DFT results

When Hg$_8$Ge in I4/mmm, #139 is calculated with DFT (r2SCAN), the ρ$_{calc}$ is 12.54 g/cm3, the avg. NN distance r$_{NN}$ is 3.148 Å, the lattice constant a is 11.50 Å, the length of lattice vector c is 3.360 Å and the average Hg-site bond length (12 nearest neighbors) is 3.321 Å. When Lu4Co2Sn5 in C2/m is calculated with DFT (r2SCAN), the ρ$_{calc}$ is 9.650 g/cm3, the avg. NN distance r$_{NN}$ is 2.711 Å, the lattice constant a is 13.56 Å, the b is 4.308 Å, the length of lattice vector c is 10.43 Å and the ∠(a, c) of the conventional cell is 127.1 °. We ran DFT (r2SCAN) on SiZrGe$_2$O$_8$ in P-42m, #111 and found that its ρ$_{calc}$ is 5.462 g/cm3, its avg. NN distance r$_{NN}$ is 1.769 Å, its lattice constant a is 4.624 Å, its length of lattice vector c is 5.581 Å and its average Si-site bond length (4 nearest neighbors) is 1.645 Å. When Sr$_6$AlInO$_2$ in Fm-3m, #225 ((001) biaxial strain, ε = -0.75%) is calculated with DFT (r2SCAN), the ρ$_{calc}$ is 4.175 g/cm3, the avg. NN distance r$_{NN}$ is 2.798 Å, the shortest O–neighbor distance in the first coordination shell is 2.575 Å, the longest O bond length in the first coordination shell is 2.622 Å and the strain component in the direction normal to (001) is 1.041 %. When Rb$_2$VSeCl$_5$ in I4mm, #107 is calculated with hybrid DFT (HSE06), the ρ$_{calc}$ is 3.049 g/cm3, the avg. NN distance r$_{NN}$ is 2.578 Å, the lattice constant a is 7.273 Å, the length of lattice vector c is 9.847 Å and the average V-site bond length (6 nearest neighbors) is 2.321 Å. We ran DFT (r2SCAN) on Ag$_6$In$_2$BiSb in P-6m2, #187 and found that its ρ$_{calc}$ is 8.737 g/cm3, its avg. NN distance r$_{NN}$ is 2.789 Å, its lattice constant a is 4.750 Å, its length of lattice vector c is 11.75 Å and its average Ag-site bond length (11 nearest neighbors) is 3.061 Å. In experiments on VF4 (P21/c), the density is 3.15 g/cm³ (293 K, pyknometry). We ran r²SCAN+D3(BJ) on VF$_4$ in P2$_1$/c, #14 (nonmagnetic calculation) and found that its ρ$_{calc}$ is 3.624 g/cm3 and its avg. NN distance r$_{NN}$ is 1.806 Å. We ran hybrid DFT (HSE06) on Sn$_3$SbO$_4$F$_3$ in R3, #146 and found that its ρ$_{calc}$ is 4.813 g/cm3, its avg. NN distance r$_{NN}$ is 2.010 Å, its lattice constant a is 13.50 Å, its length of lattice vector c is 3.927 Å and its average Sb-site bond length (4 nearest neighbors) is 1.922 Å. When Sn$_3$C$_4$ in C2/m, #12 is calculated with DFT (r2SCAN), the ρ$_{calc}$ is 6.480 g/cm3, the avg. NN distance r$_{NN}$ is 1.809 Å, the lattice constant a is 15.09 Å, the b is 3.467 Å, the length of lattice vector c is 8.576 Å and the ∠(a, c) of the conventional cell is 112.6 °. When Ba$_3$V$_2$O$_7$ in I4/mmm, #139 is calculated with DFT (r2SCAN), the ρ$_{calc}$ is 6.280 g/cm3, the avg. NN distance r$_{NN}$ is 2.152 Å, the lattice constant a is 3.963 Å, the length of lattice vector c is 21.07 Å and the average distance from the Ba site to its first coordination shell is 2.781 Å. When CuNCO in P2$_1$/m, #11 is calculated with r²SCAN+D3(BJ), the ρ$_{calc}$ is 3.426 g/cm3, the avg. NN distance r$_{NN}$ is 1.359 Å, the lattice constant a is 3.280 Å, the b is 5.461 Å, the ∠(a, c) of the conventional cell is 90.55 ° and the average Cu-site bond length (2 nearest neighbors) is 1.856 Å. We ran DFT (PBEsol) on IrAg$_6$ in I4/mmm, #139 and found that its ρ$_{calc}$ is 12.32 g/cm3, its avg. NN distance r$_{NN}$ is 2.786 Å, its lattice constant a is 2.786 Å, its length of lattice vector c is 29.15 Å and its average Ir-site bond length (12 nearest neighbors) is 2.810 Å. We ran DFT (r2SCAN) on ordered Hf$_{0.5}$Ti$_{0.5}$Ir$_3$ in Fm-3m, #225 and found that its ρ$_{calc}$ is 19.28 g/cm3, its avg. NN distance r$_{NN}$ is 2.759 Å, its lattice constant a is 7.804 Å and its average Ti-site bond length (12 nearest neighbors) is 2.759 Å. We ran DFT (PBEsol) on MnFeCo$_{20}$Pt$_2$ in Amm2, #38 and found that its ρ$_{calc}$ is 10.61 g/cm3, its avg. NN distance r$_{NN}$ is 2.434 Å, its lattice constant a is 12.12 Å, its b is 5.047 Å, its length of lattice vector c is 8.594 Å and its average Pt-site bond length (12 nearest neighbors) is 2.532 Å. When RuCo2IrRh2Al6 in Pmm2 is calculated with DFT (r2SCAN), the ρ$_{calc}$ is 8.529 g/cm3, the avg. NN distance r$_{NN}$ is 2.515 Å, the lattice constant a is 2.942 Å, the b is 5.847 Å, the length of lattice vector c is 8.816 Å and the average Ir-site bond length (14 nearest neighbors) is 2.740 Å. We ran DFT (r2SCAN) on LaCoInGaBi in P-1, #2 (P-1 configuration) and found that its ρ$_{calc}$ is 8.066 g/cm3, its avg. NN distance r$_{NN}$ is 2.597 Å, its lattice constant a is 6.835 Å, its b is 6.837 Å and its length of lattice vector c is 8.861 Å.